Calculated properties

| Formula | Space group | System | Method | Remark | Result |
|---|---|---|---|---|---|
| WMo$_{2}$Hf$_{3}$C$_{3}$N$_{3}$ | P31m, trigonal | ε$_{biax}$ = -2% in the (0001) plane | DFT (PBEsol) | - | calculated energy band gap 0.00 eV |
| Mg$_{5}$S$_{3}$Se$_{2}$ | R3m, rhombohedral | - | DFT (PBEsol) | - | volume per atom 23.9 A^3/atom |
| NbSnS3Se | P3m1 | - | PW91 | doubtful: it includes the strain energy of another functional's geometry | ΔE$_{f}$ -0.61 eV atom⁻¹ |
| CdI2-type MgI$_{2}$ | - | +2% biaxial strain parallel to (0001), zero out-of-plane strain | DFT-LDA | - | directionally averaged hole effective mass (harmonic mean) 0.516 m_0; E$_{strain}$ 5.528 meV/atom; average in-plane normal stress (+ tensile, − compressive) 1.339 GPa |